Y₃ZnSn₂ intermetallic in Pnma / r²SCAN / electrons per atom (filled shells, Sn 5p): 3.4 / band centre from the Fermi level (filled shells, Sn 5p): -2.33 eV
La₂Ni₃In₅ intermetallic in Cmc2₁ / r²SCAN / states at the Fermi level: 0.62 per eV per atom